Simulation summary

[WC] cubic MgPt6Zn [Fm-3m]: DOS near EF (about ±0.2 eV) = 0.892 states/eV per atom
[TM] Nb6Mo [R-3]: DOS near EF (about ±0.2 eV) = 1.230 states/eV per atom
[OFR2] SnCdTeSe [P4/mmm], at 2 GPa: DOS near EF (about ±0.2 eV) = 0.167 states/eV per atom, mean magnitude of the group velocity on the Fermi surface = 7.844 10⁵ m/s
[HSE] monoclinic Co7Ga3 [C2/m]: DOS near EF (about ±0.2 eV) = 0.241 states/eV per atom, spin polarization near the Fermi level = -6.32 %, max. atomic spin moment ms = 2.202 Bohr magnetons
[SCAN] hexagonal Bi2ZnZr6 [P-62m]: DOS near EF (about ±0.2 eV) = 0.540 states/eV per atom
[OFR2] monoclinic Nb2PdSe6 [C2/m]: DOS near EF (about ±0.2 eV) = 0.543 states/eV per atom
[OFR2] Ti4InC2O [P-6m2]: DOS near EF (about ±0.2 eV) = 0.375 states/eV per atom
[rVV10] HfZrTi2Fe2Ru2 [P-4m2]: DOS near EF (about ±0.2 eV) = 0.302 states/eV per atom